Simulation summary

Compound	Space group	System	Theory	Atomic volume [Å3/atom]
Ba₃HfZr₂O₉	P4/mmm, #123	at 3 GPa	PET-OMat-S (machine-learned potential)	15